At the HSE06-D3(BJ)//r2SCAN+rVV10 level, the reaction O-H* + Hf(NMe2)4 → O-Hf(NMe2)3* + HNMe2 (Hf(NMe2)4 = tetrakis(dimethylamido)hafnium) on amorphous TiO2 with 4.1 OH per nm² (1.46 nm² cell) (remark: r2SCAN+rVV10 missed its lab check on barriers; one patch of a glass that a learned potential made) shows an activation barrier (from the adsorbed state) of 0.17 eV and a transition-state energy (relative to the separated reactants) of -2.32 eV. According to RPBE//rev-vdW-DF2, the reaction Mo(OH)* + H* → Mo* + H2O* on Mo(321) (remark: this method puts whole depositions too far uphill) has a reaction energy (each species adsorbed separately) of 1.35 eV. According to r2SCAN+rVV10, polar orthorhombic (Pca21) HfO2 with Sr on 3.12% of the cation sites and compensating vacancies on 1.56% of the O sites ((111) film at -2% biaxial strain, one quasi-random Hf31SrO63 cell) (remark: not checked against measurements) has a lattice constant a of 5.198 Å, a lattice constant b of 4.986 Å and a lattice constant c of 5.031 Å. At the r2SCAN+rVV10//PBE0-D3(BJ) level, the gas-phase reaction Zn(C2H5)(hfac) → ZnH(hfac) + C2H4 (hfac: hexafluoroacetylacetonate) (remark: the same calculation in ωB97M-V missed its lab check) shows a reaction enthalpy at 298 K of 108.2 kJ/mol. According to transition-state theory on r2SCAN+rVV10, the reaction O-TaCl4* + BEt3 → O-TaEtCl3* + BEt2Cl (ligand swap with a co-reactant; following O-H* + TaCl5 → O-TaCl4* + HCl; the grafted Ta is bonded to one O and one OH of the surface) on silanol-terminated SiO2(101) in the α-cristobalite structure, αOH = 4.9 OH/nm² (single silanols only) (in-plane supercell area 1.63 nm²) (remark: not checked against measurements; a higher saddle may lie on the way) has a log10 of the rate constant of crossing the barrier in s⁻¹ (from the adsorbed state, 100 °C) of -3.1, a log10 of the rate constant of crossing the barrier in s⁻¹ (from the adsorbed state, 200 °C) of 0.2, a log10 of the rate constant of crossing the barrier in s⁻¹ (from the adsorbed state, 300 °C) of 2.4 and a log10 of the rate constant of crossing the barrier in s⁻¹ (from the adsorbed state, 400 °C) of 4.0. According to r²SCAN, an O atom (bonded to 1 In and 2 Ga; 2.30 Å from the defect) at interstitial H (charge +1; as a hydroxyl; nearest metals Ga at 2.4 Å, Zn at 2.5 Å, Zn at 2.7 Å, Zn at 2.8 Å and Ga at 2.9 Å) in amorphous InGaZnO4 (remark: such values missed their lab check; a learned potential made the glass; includes a lasting rearrangement of the glass) has a quadrupole coupling C_Q of ¹⁷O of 5.09 MHz and a field-gradient asymmetry η of 0.10. According to PBEsol + defect scattering theory, an O interstitial in Al3Li [Pm-3m] (remark: not checked against measurements) has a residual resistivity in the dilute limit of 6.98 μΩ cm per at.%. At the r2SCAN on r2SCAN+rVV10 geometries level, a surface Ru atom (bonded to 9 Ru, and to Cl of the adsorbate; level with the adsorbate-free surface's top heavy atom; one of 8 alike) beside reacted MoOCl4 (split into ClMoO (on Ru) and 3 × Cl (on Ru)) on bare Ru(0001) (coverage 0.99 per nm²) (remark: other products may be lower) shows a Bader charge of Ru (ground state) of 0.11 e, a Bader charge of Ru (with the core hole, counting its charge) of -0.18 e and a range of the initial-state Ru 3d5/2 shifts over the like atoms (highest less lowest) of 0.11 eV.